Relaxed structures from a DFT study of the aqueous cleavage of the Hf-O bond of Hf(OH)3-OTi(OH)3 (a cluster model of doped or mixed HfO2) by F⁻; 3 further explicit waters

They can include metastable forms and fragments. Learned potentials proposed many of the starting structures.

An intermediate (1 F, 12 H, 1 Hf, 10 O and 1 Ti atoms, charge -1, singlet), relaxed in B3LYP-D4 in a continuum of water:
25
pbc="F F F"
O -2.136 0.014 -2.054
Ti -1.681 -0.757 -0.452
O -1.132 -1.918 1.525
O -3.422 -1.144 0.134
O -0.769 0.534 0.328
Hf 1.181 0.952 0.919
O 0.889 -0.47 2.437
O 1.482 1.974 -0.874
O 1.792 -0.95 -0.342
F 3.177 0.92 1.285
O -0.484 -2.088 -1.141
O -0.378 1.981 -2.798
O 0.777 2.607 2.017
H -1.552 0.75 -2.375
H 0.316 2.002 -2.076
H -3.53 -1.496 1.031
H 1.622 -0.937 2.859
H 2.358 2.109 -1.259
H 0.997 -1.46 -0.677
H -0.466 -2.174 -2.106
H -0.86 -2.835 1.372
H -0.772 2.866 -2.794
H 2.326 -1.59 0.153
H -0.332 -1.455 1.922
H 0.596 2.564 2.966

An intermediate (1 F, 12 H, 1 Hf, 10 O and 1 Ti atoms, charge -1, singlet), relaxed in B3LYP-D4 in a continuum of water:
25
pbc="F F F"
O -2.905 0.321 1.258
Ti -1.096 0.922 1.175
O -1.083 1.988 2.766
O -1.084 2.098 -0.034
O -0.54 -0.673 -0.03
Hf 0.676 -0.934 -1.826
O -0.14 1.19 -2.272
O 2.141 0.119 -0.77
O 1.805 -0.909 -3.522
F -0.932 -1.446 -2.954
O -0.86 -1.027 2.821
O 1.108 0.812 1.511
O 1.101 -2.8 -1.156
H -3.483 0.553 0.518
H 1.489 1.641 1.837
H -0.532 1.616 -1.439
H -0.834 1.23 -2.948
H 2.702 0.782 -1.195
H 2.724 -0.612 -3.562
H -1.037 1.508 3.606
H 1.552 -3.465 -1.693
H -0.06 -0.95 3.364
H -0.708 -1.504 0.441
H 1.584 0.588 0.645
H -1.59 -1.046 3.459

The products' complex (1 F, 12 H, 1 Hf, 10 O and 1 Ti atoms, charge -1, singlet), relaxed in B3LYP-D4 in a continuum of water:
25
pbc="F F F"
O -0.255 3.985 -0.143
Ti -0.945 2.22 -0.141
O -1.969 0.347 0.409
O 0.096 1.664 1.427
O -0.27 1.598 -1.574
Hf 1.197 -2.15 -0.188
O 0.939 -0.731 1.557
O 1.53 -0.205 -1.275
O 1.367 -3.384 -1.776
F 3.211 -1.976 -0.049
O -0.805 -1.737 -0.598
O -2.792 2.745 -0.286
O 0.974 -3.588 1.217
H -0.534 4.57 0.579
H -1.142 -1.839 -1.499
H 0.828 2.261 1.641
H 0.598 0.242 1.5
H 0.813 0.517 -1.402
H 0.643 -3.761 -2.294
H -1.526 -0.484 0.022
H 0.845 -3.45 2.165
H -2.879 0.348 0.077
H -2.943 3.657 -0.573
H 2.385 0.243 -1.199
H 0.635 -1.092 2.403
